Simulation summary

| Formula | Symmetry | Method | Remark | ΔE_mix vs. P-3m1 Pt2Mg3 and P-3m1 Pt2Ga3 [meV/atom] |
|---|---|---|---|---|
| Pt2MgGa2 | Cm | HSE12s+SOC | doubtful: it includes the strain energy of another functional's geometry | -52.10 |